{"compound": "CrPt₆Cu", "space_group": "Fm3̄m", "method": "PBEsol", "spin polarization ratio near the Fermi energy [%]": 20.14, "VRH shear modulus G [GPa]": 109.9, "Hill Young's modulus E_H [GPa]": 289.2, "elastic stiffness c11 [GPa]": 368.4, "elastic stiffness c12 [GPa]": 208.3, "elastic stiffness c44 [GPa]": 135.9}
{"compound": "Ru₃CoAgAl₄", "space_group": "Fmm2", "system": "biaxially strained by +3.6% in the (001) plane", "method": "SOGGA11", "spin polarization ratio near the Fermi energy [%]": -36.13, "highest spin magnetic moment among all atomic sites [Bohr magnetons]": 1.615}